First-principles data

Task: estimate the r²SCAN result for Hf6Sn2Si in P-62m, #189.
Answer: resistivity times mean free path along worst axis 71.5 ×10⁻¹⁶ Ω m²

Task: estimate the r²SCAN result for Hf4AlSn in I422, #97.
Answer: resistivity times mean free path along worst axis 26.7 ×10⁻¹⁶ Ω m²

Task: estimate the r²SCAN result for Mn3RhAl4 in P2/m, #10.
Answer: resistivity times mean free path along worst axis 24.7 ×10⁻¹⁶ Ω m²

Q: What does r²SCAN give for BaCu9Sn4 in I4/mcm, #140?
A: The resistivity times mean free path along worst axis is 51.5 ×10⁻¹⁶ Ω m².

Task: estimate the r²SCAN result for V4Rh2Pt3 in C2/m, #12.
Answer: resistivity times mean free path along worst axis 31.3 ×10⁻¹⁶ Ω m²

Task: estimate the r²SCAN result for BaY5Ag6 in Cmmm, #65.
Answer: resistivity times mean free path along worst axis 18.6 ×10⁻¹⁶ Ω m²

Task: estimate the r²SCAN result for La2AuZnGe2 in Pmm2, #25.
Answer: resistivity times mean free path along worst axis 40.4 ×10⁻¹⁶ Ω m² and spin polarisation of current 26 %

Q: What does r²SCAN give for La3In2Ga in P-3m1?
A: The resistivity times mean free path along worst axis is 29.8 ×10⁻¹⁶ Ω m².